zinc-blende InP (space group F-43m), Si on In's site next to a vacancy of P, charge 0, atom: In with 3 P at 2.61 to 2.68 Å and 1 In at 3.04 Å, 2.0 Å from the defect by HSE06 ΔSCF on r²SCAN geometries (remark: such values missed their lab check, which had only other elements; one k-point can split like atoms by about 0.3 eV) => core-level In 3d binding-energy shift (relative to the perfect crystal) -0.15 eV